Computed values

## In2PSb (R3m), (11-20) surface, 4.4 Å film
DFT (PBEsol) results
surface energy: 0.4 J/m2

## ZrNbC2 (R-3m), (11-20) surface, 8.0 Å film
DFT (PBEsol) results
surface energy: 3.4 J/m2

## tetragonal CaSrPBr (110) surface (P4/mmm), 9.2 Å film
DFT (PBEsol) results
surface energy: 0.3 J/m2

## KSbS2 (C2/c), (001) surface, 8.8 Å film
LAK results
remark: doubtful: it includes the strain energy of another functional's geometry
surface energy: 0.2 J/m2

## monoclinic Co4Fe (100) surface (C2/m), 3.6 Å film
SevenNet-0 (machine-learned potential) results
surface energy: 2.2 J/m2

## monoclinic CoMo2S4 (001) surface (C2/m), 10.8 Å film
r2SCAN meta-GGA results
surface energy: 2.1 J/m2

## orthorhombic TiSiO4 (100) surface (Cmmm), 12.6 Å film
TPSS results
remark: doubtful: it includes the strain energy of another functional's geometry
surface energy: 0.7 J/m2

## tetragonal GaZn2Ni3 (110) surface (P4/mmm), 7.9 Å film
r2SCAN meta-GGA results
remark: doubtful: it includes the strain energy of another functional's geometry
surface energy: 1.7 J/m2

## orthorhombic TaHfSi (110) surface (Fmmm), 6.7 Å film
DFT (PBE) results
surface energy: 2.4 J/m2

## LiCuS (P42/mmc), (101) surface, 12.7 Å film
PET-OMat-S (machine-learned potential) results
surface energy: 0.3 J/m2

## orthorhombic Ag2Mg (001) surface (Cmcm), 7.1 Å film
r2SCAN meta-GGA results
remark: doubtful: it includes the strain energy of another functional's geometry
surface energy: 0.9 J/m2

## FeSi2 (Fm-3m), (111) surface, 15.6 Å film
RPBE results
remark: doubtful: it includes the strain energy of another functional's geometry
surface energy: 1.3 J/m2

## hexagonal ordered Na1.5Li1.5Bi (11-20) surface (P-6m2), 5.2 Å film
PET-OMAD-S+D3(BJ) (machine-learned potential) results
surface energy: 0.5 J/m2

## hexagonal YLa (11-20) surface (P-6m2), 8.9 Å film
vdW-DF-C09 results
remark: doubtful: it includes the strain energy of another functional's geometry
surface energy: 1.2 J/m2

## orthorhombic CuLiS2 (100) surface (Pnnm), 8.8 Å film
DFT (PBEsol) results
surface energy: 0.3 J/m2

## NiSi2 (Fm-3m), (111) surface, 15.6 Å film
DFT (PBE) results
remark: doubtful: it includes the strain energy of another functional's geometry
surface energy: 1.0 J/m2